Calculated properties

theta-Al2O3 (C2/m), Hf on Al's site next to Hf on Al's site, charge +1, spin 1/2, on the Al site with 6 O at a mean 1.93 Å and the Al site with 6 O at a mean 1.93 Å, about Cs symmetry, nucleus: Al with 4 O at 1.74 to 1.75 Å, 3.31 Å from the atom with the most spin
functional: HSE06
remark: the isotropic part lacks core polarization
²⁷Al Fermi contact coupling A_iso: 10.8 MHz
²⁷Al dipolar hyperfine coupling b (A_∥ = a_iso + 2b): 0.87 MHz